First-principles data

clean C54-TiSi2(001) slab, surface Ti atom (bonded to 8 Si, and to F of the adsorbate; level with the adsorbate-free surface's top heavy atom) beside intact adsorbed HF, coverage 0.64 per nm²
functional: PBEsol ΔSCF on r2SCAN+rVV10 geometries
remark: its lab check passed, but had no case like this; the thin slab distorts; the surface is metastable, as it has a lower form; its calibration, in a metal, may not carry over
core-level Ti 2p3/2 binding energy (from the Fermi level, calibrated to one measured line): 453.96 eV

bare (100) face of TiN, surface Ti atom (bonded to 5 N, and to O of the adsorbate; 0.1 Å below the adsorbate-free surface's top heavy atom) beside intact adsorbed H2O, coverage 0.86 per nm²
functional: RPBE ΔSCF on r2SCAN+rVV10 geometries
remark: its lab check passed, but had no case like this; its calibration, in a metal, may not carry over
core-level Ti 2p3/2 binding energy (from the Fermi level, calibrated to one measured line): 454.86 eV